DFT results

I4/mcm W5Si3(100) on I41/amd ThSiO4(110); r2SCAN+rVV10 (remark: this method failed a lab check: work of separation); work of separation 1.02 J/m²
tetragonal K2PtCl4(111) grown on tetragonal K2PdCl4(111); r2SCAN+rVV10; work of separation 0.458 J/m²; shortest distance across 3.18 Å; interface dipole -0.142 eV